{"formula": "gas-phase reaction ZrCl3(NMe2) → ZrHCl3 + MeN=CH2", "xc": "transition-state theory on PBE0-D3(BJ)", "remark": "not checked against measurements; the saddle lies below the separated products", "log10 of the high-pressure-limit rate constant in s⁻¹ at 200 °C": -8.7, "log10 of the high-pressure-limit rate constant in s⁻¹ at 300 °C": -4.6, "log10 of the high-pressure-limit rate constant in s⁻¹ at 400 °C": -1.9}